a shorted capacitor of polar (Pca21) Hf0.5Zr0.5O2 (111) between Ru(0001) electrodes, 6 cation planes thick, ordered alloy, hcp Ru strained to fit the film, abrupt single-domain model, polarization counted from cubic fluorite, with 1/2 O removed and 1/2 N added for each outermost cation at its top interface, polarized away from the top interface, at the interface that the polarization points away from
functional: r2SCAN+rVV10
remark: not checked against measurements
areal density of Hf(film)–Ru(electrode) contacts: 15.5 per nm²
minimum distance between Hf in the film and Ru in the electrode: 2.79 Å
mean interfacial bond length between film Hf and electrode Ru: 3.28 Å
areal density of Zr(film)–Ru(electrode) contacts: 15.5 per nm²
minimum distance between Zr in the film and Ru in the electrode: 2.94 Å
mean interfacial bond length between film Zr and electrode Ru: 3.34 Å